Simulation summary

BaPdSn2Ge (I4mm) was studied in r2SCAN, where its main component V_zz of the EFG tensor at Ba equals 3.15 ×10²¹ V/m², its asymmetry parameter η of the Ba EFG tensor equals 0.00, its modulus of the barium nuclear quadrupole coupling e²Qq/h equals 18.0 MHz, its highest ν_NQR(Ba) equals 8.98 MHz, its main component V_zz of the EFG tensor at Pd equals -2.64 ×10²¹ V/m² and its asymmetry parameter η of the Pd EFG tensor equals 0.00.
AlCsPo2 (C2/c) was studied in r2SCAN+rVV10 shifted to the HSE06 gap, where its index of refraction at 37° to the a-axis for a wavelength of 589 nm equals 2.63, its index of refraction along b at a wavelength of 589 nm equals 2.76 and its 589 nm refractive index for polarization 12° off the c-axis equals 2.81.
Within r2SCAN, Pd5MgSc4 (P4/mmm) is found to have an interband part of Im ε(ω) at a photon energy of 0.5 eV of 52, an interband part of Im ε(ω) at a photon energy of 0.75 eV of 24, an interband part of Im ε(ω) at a photon energy of 1 eV of 18, an interband part of Im ε(ω) at a photon energy of 1.25 eV of 11, an interband part of Im ε(ω) at a photon energy of 1.5 eV of 8.6 and an interband part of Im ε(ω) at a photon energy of 2 eV of 5.8.
Within r2SCAN, Zn2Au4Zr3 (C2/m) is found to have a volume of 17.8 Å3/atom.